Compound; Space group; System; Theory; Remark; Result
AlCu4GaScTi; P4/mmm; -; HSE06; doubtful: it includes the strain energy of another functional's geometry; formation energy -0.37 eV/atom
HO3ScSr2; I4mm; in the unit cell of Sr2AlO3H; LDA; -; "relative permittivity εr (electronic contribution, averaged over directions) 4.337; mean long-wavelength refractive index 2.083; birefringence Δn (ne − no) -0.040"
Hf2RuTiO8; Cmmm; on the lattice of Hf2ZrTiO8; HSE06; -; "average nearest-neighbour interatomic distance 2.005 angstrom; avg. NN distance at the Ru site (6 neighbors) 2.032 angstrom"
BeMg3Te4; P-43m; -; PBEsol; -; average volume per atom 30.3 Å^3/atom
Ge3Si3C2; Pmm2; at 4.5 GPa; HSE06; -; lowest q = 0 optical phonon frequency ν_opt (minus sign if imaginary) 87.86 cm⁻¹
Mg3NBi; Pm-3m; -; HSE06; -; calculated band gap Eg 1.26 eV
AlAuC2V4; P-6m2; -; MS2; -; DOS near EF (about ±0.2 eV) 0.511 states/eV per atom
BiLi2O4Tl; I-42m; -; r2SCAN+D4; -; orientationally averaged effective hole mass (harmonic average) 0.829 m_e
O6Pb2ScTa; Amm2; -; TASK; -; calculated direct gap Eg,dir 4.121 eV
IO6RhSr; P312; -; PBEsol; -; effective mass of electrons 1.13 m_e
MgP2Sn2; Cmc21; -; r²SCAN; -; "shear sound speed (polycrystalline) 2.166 km/s; elastic-constant Debye temperature TD 243.9 K"
Cu2Ga2MgTi; P-3m1; -; PBEsol; -; "DOS near EF (about ±0.2 eV) 0.333 states/eV per atom; Hill shear modulus 58.33 GPa; Young's modulus (Voigt–Reuss–Hill average) 145.4 GPa; second-order elastic constant C11 238.0 GPa; second-order elastic constant C12 82.44 GPa; second-order elastic constant C13 36.22 GPa"